Simulation summary

crystal, symmetry, system, method, result
carborundum, "P6_3/mmc, no. 194", +2% axial strain in the [11-20] direction, LDA, density of states within about 0.2 eV of the Fermi energy 0.112 states/eV per atom; energy relative to the unstrained structure 5.625 meV per atom; axial stress under uniaxial loading (tensile positive) 10.71 GPa
Ag2Nb, "I4/mmm, no. 139", under 9 GPa pressure, GGA-PBEsol, density of states within about 0.2 eV of the Fermi energy 0.639 states/eV per atom; ⟨vF⟩ 6.018 10⁵ m/s